Calculated properties

formula & symmetry & system & theory & remark & defect formation enthalpy ΔHf [eV] \\
\hline
Sn2GeSi & P3m1, no. 156 & neutral native Ge interstitial (Ge(i)), 32-atom cell, from the pure elements & PW91 & doubtful: it includes the strain energy of another functional's geometry & 1.97 \\
LuAl3O6 & R3, no. 146 & neutral Al vacancy defect (Vac(Al)) (site 2 of 3), 40-atom cell, from the pure elements & SevenNet-l3i5 (machine-learned potential) & - & 11.02 \\
La4InSnGe4 & P4/m & neutral Ge vacancy, 30-atom cell, from the pure elements & SevenNet-l3i5 (machine-learned potential) & - & 1.19 \\
CsBe2BO3F2 & R32, no. 155 & neutral Be vacancy defect (Vac(Be)), 36-atom cell, from the pure elements & rSCAN & doubtful: it includes the strain energy of another functional's geometry & 10.96 \\
Cd4S2SeTe & R3m, no. 160 & neutral Te vacancy defect (Vac(Te)), 32-atom cell, from the pure elements & GGA-PBE & doubtful: it includes the strain energy of another functional's geometry & 1.06 \\
InGaAlP3 & P3m1, no. 156 & neutral native Al interstitial (Al(i)), 24-atom cell, from the pure elements & PET-OMat-S (machine-learned potential) & - & 2.31 \\
La3Pt3Bi4 & I-43d, no. 220 & neutral La vacancy defect (Vac(La)), 40-atom cell, from the pure elements & r²SCAN & - & 4.75 \\
LiO (lithium peroxide) & P-62m, no. 189 & neutral Li vacancy defect (Vac(Li)) (site 2 of 2), 36-atom cell, Li-rich & WC & - & 3.42 \\
NiB & Cmcm & neutral Ni vacancy, 24-atom cell, B-rich & GGA-PBE & - & 1.24 \\
Ge2CO2 & I-4m2 & neutral Ge vacancy, 25-atom cell, from the pure elements & vdW-DF-cx & doubtful: it includes the strain energy of another functional's geometry & 7.62 \\
S-phase MgCuAl2 & - & neutral native Al interstitial (Al(i)), 32-atom cell, from the pure elements & GGA-PBEsol & - & 2.00 \\
Co2NiSi6 & P-3m1, no. 164 & neutral Ni vacancy defect (Vac(Ni)), 36-atom cell, from the pure elements & DFT-LDA & - & 2.65 \\
HfZrTi4N6 & C2/m, no. 12 & neutral Hf on the Ti site (Hf(Ti)) (site 1 of 2), 24-atom cell, from the pure elements & PET-OMAD-S (machine-learned potential) & - & 0.10 \\
InGaO3 & Cm, no. 8 & neutral Ga vacancy defect (Vac(Ga)) (4-fold site), 30-atom cell, from the pure elements & r2SCAN+rVV10 & doubtful: it includes the strain energy of another functional's geometry & 9.30 \\
LiSbSe2 & R-3m, no. 166 & neutral Sb vacancy defect (Vac(Sb)), 28-atom cell, from the pure elements & TPSS & - & 1.76 \\
SnBiSbTe4 & R3m, no. 160 & neutral Sb vacancy defect (Vac(Sb)), 28-atom cell, from the pure elements & MACE-MPA-0 (machine-learned potential) & doubtful: it includes the strain energy of another functional's geometry & 0.72 \\